Simulation summary

Within GAM, a neutral Cu(P) center in CuZnP2O7 (C2, No. 5) (33-site supercell) is found to have a total spin moment per cell of 3 μB and a largest single-site spin moment (m_max) of 0.731 μB.

A Cs(Ba) center in Ba4O3 (P-43m, No. 215) (1 of 16 replaced) was studied in GGA-PBEsol (remark: doubtful: the moment doesn't fit the electron count, so bands are partly filled on this k-mesh), where its total spin moment per cell equals 0.782 μB and its largest single-site spin moment (m_max) equals 0.016 μB.